At the DFT-r2SCAN level, Ti<sub>2</sub>PtNiSi<sub>4</sub> (Pm, #6) shows a near-Fermi-level density of states (DOS, window half-width ≈ 0.4 eV) of 0.389 states/eV per atom.